{"formula": "ScN", "sg": "Fm-3m", "case": "in tension along [111], other stresses relaxed", "xc": "DFT-r2SCAN", "remark": "past the first instability in r2SCAN", "bond distance r_Sc–N (bond with the largest elongation, ε_tensile = 10%) [Å]": 2.310, "bond distance r_Sc–N (bond with the largest elongation, ε_tensile = 12.5%) [Å]": 2.329, "bond distance r_Sc–N (bond with the largest elongation, ε_tensile = 15%) [Å]": 2.348, "bond distance r_Sc–N (bond with the largest elongation, ε_tensile = 17.5%) [Å]": 2.369, "bond distance r_Sc–N (bond with the largest elongation, ε_tensile = 20%) [Å]": 2.390, "bond distance r_Sc–N (bond with the largest elongation, ε_tensile = 22.5%) [Å]": 2.412}